Compound, Theory, Remark, ΔH_rxn at 298 K [kJ mol⁻¹]
the gas-phase reaction Si(NMe2)3(NEt2) → Si(NHEt)(NMe2)3 + C2H4, ωB97M(2)//PBE0-D3(BJ), not checked against measurements, 77.0
gas-phase reaction ZnH(NHtBu) → ZnH(NH2) + Me2C=CH2, CCSD(T)//PBE0-D3(BJ), not checked against measurements, 68.8